DFT results

crystal; symmetry; case; theory; remark; result
NbGeAs; I4mm; -; optB88-vdW; -; calculated band gap 0.00 eV
ordered Cs0.5Rb1.5Te; P-4m2; -; rMS-RPBEl; -; volume 59.0 Å³/atom
Hf3TaCN3; P4/mmm; -; BEEF-vdW; -; energy of formation -1.39 eV/atom
TlCu3O2; P2; -; GGA-PBEsol; -; volume 15.7 Å³/atom
PTe; I4/mmm; -; rVV10; -; volume 26.8 Å³/atom
Ba3SrTa2O9; P-3m1; -1.2% (10-10) biaxial strain; r²SCAN; -; "energy relative to the unstrained cell 2.686 meV/atom; mean in-plane stress, positive in tension -2.337 GPa"
TaNb5Te6; P-62m; -; MACE-MPA-0 (machine-learned potential); doubtful: it relaxed to a cell whose proportions differ from the given one's by over 8%; bulk modulus 141 GPa
Ge2TeSe6; C2/m; -; HSE; -; density of states within about 0.2 eV of the Fermi level 0.092 states/eV per atom
BaPt2BAs; I4mm; -; HSE; without LO-TO splitting; top optical phonon 398 cm-1
alpha-Zr; P63/mmc; -; HISS; -; density of states within about 0.4 eV of the Fermi level 0.623 states/eV per atom
ScAsO4; Pbcn; -; GGA-PBEsol; doubtful: two programs disagree under PBEsol; mean electron mass 0.77 m_e
Pt2Si; P-62m; -; HSE; -; lowest optical phonon at the zone centre (negative if imaginary) 43.75 cm⁻¹